First-principles data

| crystal | symmetry | theory | remark | electron band mass [m_0] |
|---|---|---|---|---|
| Na2InSbBr6 | R3 | DFT (PBEsol) | - | 0.80 |
| Sr5N2S2 | C2/m | r2SCAN+SOC | - | 0.32 |
| Cs$_2$Al$_2$P$_2$S | C2/m, #12 | r2SCAN meta-GGA | - | 0.40 |
| SrCa$_2$As$_2$ | P$\bar{3}$m1, #164 | DFT (PBEsol) | - | 0.66 |
| MgAu$_2$GeS$_4$ | I$\bar{4}$, #82 | DFT (PBEsol) | doubtful: the gap is so narrow that the bands may be inverted | 0.07 |
| Cs$_2$Rb$_2$BeAsP | R3m, #160 | r2SCAN meta-GGA | - | 0.31 |
| Na$_2$TlTaSe$_4$ | I$\bar{4}$2m, #121 | r2SCAN+D3(BJ)-ATM | - | 1.03 |
| ordered Mg$_{0.25}$Cd$_{0.25}$Hg$_{0.5}$S | P3m1, #156 | r2SCAN-L | - | 0.10 |
| BaCaCdS$_3$ | Cmcm, #63 | r2SCAN meta-GGA | - | 0.55 |
| Al2CO | P-4m2 | mTASK | - | 0.29 |
| MgLuNO | P4/mmm, #123 | TM | - | 0.19 |
| HfAuAl | F-43m | DFT (PBEsol) | - | 0.31 |
| ordered CaSe$_{0.25}$Te$_{0.75}$ | Cmmm, #65 | DFT-LDA | doubtful | 0.32 |
| BaMgS$_2$O$_8$ | R$\bar{3}$, #148 | DFT (PBEsol) | - | 0.49 |
| Na$_2$H$_6$GeO$_6$ | R$\bar{3}$, #148 | DFT (PBEsol) | - | 0.39 |
| BeMg$_3$Se$_2$Te$_2$ | Pmm2, #25 | r2SCAN meta-GGA | - | 0.24 |